DFT results

BI₂ on B/Mo(110) at an B precoverage of 23.2 atoms/nm², A = 1.12 nm² by rev-vdW-DF2 → shortest bond from adsorbate B to surface B 1.76 Å, shortest bond from adsorbate I to surface B 2.37 Å, longest I-B bond length within the adsorbate 2.40 Å
Si-N bond breaking by H2O (H₃PO₄-assisted, aqueous, Si3N4 cluster model Si(NHSiH₃)₂(NH₂)-NH₂), 3 extra explicit H2O, [etchant] = 1 M, associative pathway by ωB97M-V/SMD//B3LYP-D4 (remark: this method missed its lab check; ωB97M-V's Si-N barriers are far below those from measured etch rates) → Gibbs energy barrier at 25 °C (largest rise from the reactants or any minimum reached first, even off the path) 72.2 kJ/mol, log10 of the Eyring rate per bond in s⁻¹ (25 °C, 1 mol/L of etchant) 0.1
gas-phase reaction TiCl3(OH) → TiCl3 + OH by a collision-limit estimate on ωB97M-V//PBE0-D3(BJ) (remark: not checked against measurements) → log10 of an upper bound on the high-pressure rate constant in s⁻¹ (200 °C) -27.7, log10 of an upper bound on the high-pressure rate constant in s⁻¹ (300 °C) -20.0, log10 of an upper bound on the high-pressure rate constant in s⁻¹ (400 °C) -14.5
amorphous WO3 with 4.1 OH per nm² (a model of tungsten's native oxide), reaction O-[C3H9Si]* + Hf(NMe2)4 → O-Hf(NMe2)3* + [C3H9Si]NMe2 (Hf(NMe2)4 = tetrakis(dimethylamido)hafnium) at a full inhibitor layer of (dimethylamino)trimethylsilane (bound by SiMe3(NMe2) + H* → SiC3H9* + C2H7N; 2.7 per nm²), less one molecule per cell,, 1.46 nm² cell by rev-vdW-DF2//r²SCAN+rVV10 (remark: not checked against measurements; one patch of a glass that a learned potential made) → reaction energy (from the separated reactants to the adsorbed products) 0.37 eV, reaction energy (from the separated reactants to the separated products) -0.67 eV
ScAl7N8 (space group Cm), interstitial Cl, an ordered alloy by DD-RSH-CAM (remark: a lower state may be missing; a charge may not be stable; the carriers may be the host's own; the guest may have taken a host atom's site; this method missed its lab check) → highest stable charge 4 e
clean (100) surface of TiN, reaction Ru(dmbd)(CO)3 → Ru(dmbd)(CO)2* + CO* (Ru(dmbd)(CO)3 = tricarbonyl(2,3-dimethylbutadiene)ruthenium) at a full inhibitor layer of acetic acid (bound by AcOH → C2H3O2* + ½ H2; 5.6 per nm²), supercell area of 1.78 nm² by rev-vdW-DF2//r²SCAN+rVV10 (remark: not checked against measurements; from a constrained structure, not a true saddle; its electronic state is in doubt) → activation barrier (from the adsorbed state) 3.55 eV
ZrSi2 (space group Cmcm) by RPBE (remark: not checked against measurements) → Schottky defect formation energy per formula unit (defects far apart) 3.05 eV, antisite pair formation energy (defects far apart) 5.38 eV, Zr Frenkel pair formation energy (defects far apart) 6.82 eV, Si Frenkel pair formation energy (defects far apart) 3.84 eV
formation of the neutral aqueous complex [AuCl₃(H₂O)] from [AuCl₂(H₂O)₂]⁺ and Cl⁻ with release of H₂O by ωB97M-V/SMD//B3LYP-D4 with 12 explicit outer waters (remark: this method missed its lab check; the method's mean absolute error on like measurements is 1.8 log units) → log10 of the binding constant at 25 °C 3.2, standard Gibbs energy of reaction at 25 °C -18.0 kJ/mol
wurtzite AlN with Mg on 4.17% of the cation sites and Si on 4.17% of the cation sites, stress-free, one quasi-random Al44Mg2Si2N48 cell by r²SCAN+rVV10 (remark: this method missed its lab check) → optical permittivity perpendicular to c 4.20, optical permittivity along c 4.39
single layer of NbOI₂-type NbOCl₂, at -2% strain along the halogen-bridged axis with the other axis held, relaxed from a polar start by r²SCAN (remark: the same calculation in r2SCAN+rVV10 missed its lab check) → polar displacement of the metals along the metal-oxygen chain axis 0.134 Å
2H-moly disulfide, Sb replacing Mo by r²SCAN+rVV10 with HSE06 band edges (remark: this method missed its lab check) → transition level above valence band (0/-1) 0.33 eV, transition level below conduction band (0/-1) 1.15 eV
hydroxylated anatase TiO₂(001) with 4.7 terminal OH/nm², reaction O-H* + O-Ti(OiPr)3* → (O)2Ti(OiPr)2* + iPrOH (later ligand exchange; following O-H* + Ti(OiPr)4 → O-Ti(OiPr)3* + iPrOH; the grafted Ti is bonded to one O and one OH of the surface), surface supercell of 1.28 nm² by ωB97M-V//r²SCAN+rVV10 (remark: r2SCAN+rVV10 missed its lab check on barriers) → activation barrier 0.20 eV, reverse barrier (from the adsorbed products) 0.10 eV, overall barrier (largest rise from any state to a later one, desorption included) 1.49 eV
gas-phase DI channel e⁻ + LuH₂ → 2e⁻ + LuH⁺ + H by PBE0-D3(BJ)//ωB97X-D3(BJ) (remark: not checked against measurements) → thermochemical threshold energy at 0 K 8.92 eV
bare wurtzite ZnO(10-10), reaction ZnCl2(N2H4)* + 2 H* (on O) → Zn vacancy holding 2 H + ZnCl2(N2H4)(g) at a top Zn atom (originally bonded to 3 O), 1.34 nm² cell by ωB97M-V//r²SCAN+rVV10 (remark: not checked against measurements; a state may be metastable) → desorption energy of the etch product 3.82 eV
gas-phase reaction ZnCl(NiPr2) → ZnHCl + iPrN=CMe2 by CCSD(T)//PBE0-D3(BJ) (remark: not checked against measurements) → activation enthalpy at 298 K (one step) 163.0 kJ/mol
cleavage of the Si–O bond in Si(CH₃)(OH)₂-OSi(OH)₃, a molecular model of low-k organosilicate glass, by aqueous H₃PO₄, 3 extra explicit H2O, [etchant] = 1 M, associative pathway by ωB97M-V/C-PCM//B3LYP-D4 (remark: this method missed its lab check) → Gibbs energy barrier at 25 °C (largest rise from the reactants or any minimum reached first) 89.0 kJ/mol, log10 of the Eyring rate per bond in s⁻¹ (25 °C, 1 mol/L of etchant) -2.8